Calculated properties

- orthorhombic RbMoSbO6 (space group Ima2): r2SCAN meta-GGA bulk modulus 88 GPa
- rhombohedral FeRh5Ga4 (space group R-3m): r2SCAN meta-GGA bulk modulus 215 GPa